{"formula": "amorphous SiO2 surface with an OH density of 4.1 nm⁻²", "case": "reaction O-H* + Ru(acac)2(CO)2 → O-Ru(acac)(CO)2* + Hacac (Ru(acac)2(CO)2 = bis(acetylacetonato)dicarbonylruthenium), in-plane cell area 1.45 nm², pressure of the gas 10 Pa", "xc": "transition-state theory on rev-vdW-DF2//r2SCAN+rVV10", "remark": "not checked against measurements; one patch of a glass that a learned potential made; the slab has a lower form", "activation energy from the local Arrhenius slope for gaseous product desorption at 250 °C [eV]": 1.66, "log10 of the rate coefficient for desorption of the gaseous product in s⁻¹ at 250 °C": 2.9}